Calculated properties

| formula | space group | theory | remark | result | measured |
|---|---|---|---|---|---|
| ZnBe4S5 | No. 4 | AMSET (r²SCAN's bands fitted to HSE06's, with spin-orbit coupling) | - | AMSET-predicted Seebeck coefficient α at nh = 10¹⁹ cm⁻³ and T = 300 K 318 μV/K; hole drift mobility along the second-best axis at T = 300 K from AMSET 58 cm² V⁻¹ s⁻¹; intrinsic hole–polar-phonon scattering rate at 300 K 27.8 per ps; fraction of hole scattering due to polar phonons in the pure crystal at 300 K 84 % | - |
| LuBi2O4Cl | No. 123 | HSE06 hybrid DFT | without LO-TO splitting | highest optical phonon frequency at Γ 568 1/cm | - |
| diantimony trioxide | No. 9 | r²SCAN+rVV10 | - | ΔHf -1.43 eV atom⁻¹ | Sb2O3 (β, cubic, Fd-3m): formation enthalpy = -721 kJ/mol |
| Ca6BiAsN2 | No. 123 | r²SCAN+rVV10 | - | net magnetization 0.00 μ_B/atom | - |